Computed values

1. GaN in the flat-layer P6_3/mmc-type hexagonal structure (planarity imposed), with Be on 25% and Sn on 25% of cation sites, fully relaxed Ga<sub>24</sub>Be<sub>12</sub>Sn<sub>12</sub>N<sub>48</sub> supercell, one special quasi-random structure: r2SCAN+rVV10 effective coordination number of Ga 3.5, mean bond length of Ga 1.929 Å, effective coordination number of Be 3.0, mean bond length of Be 1.716 Å, effective coordination number of Sn 4.2, mean bond length of Sn 2.078 Å
2. antipolar orthorhombic (Pbca) Hf0.25Zr0.75O2 with Ga on 12.5% of the cation sites and compensating vacancies on 3.12% of the O sites, stress-free, one quasi-random Zr21Hf7Ga4O62 cell: r2SCAN+rVV10 effective coordination number of Ga 5.0, mean bond length of Ga 1.969 Å, effective coordination number of Zr 6.7, mean bond length of Zr 2.145 Å, effective coordination number of Hf 6.6, mean bond length of Hf 2.117 Å